Calculated properties

Within r²SCAN, AgNi9V2 (P4/mmm) is found to have a bulk modulus K of 217 GPa.

Within r2SCAN+U, Ag2F8Ni3 (C2/m) is found to have a bulk modulus K of 67 GPa.

Within r²SCAN, AlCoRuZr (F-43m) is found to have a bulk modulus K of 166 GPa.

Within r2SCAN+rVV10, KSe6Th2 (Immm) is found to have a bulk modulus K of 44 GPa.

Within r2SCAN+rVV10, C3H9Li2NO7S (P-1) is found to have a bulk modulus K of 26 GPa.

Ca4PtRh (C2/c) was studied in r²SCAN, where its bulk modulus K equals 41 GPa.

Within r²SCAN, HfPSe (Immm) is found to have a bulk modulus K of 117 GPa.

Within r²SCAN, LaNiPdZn (R3m) is found to have a bulk modulus K of 86 GPa.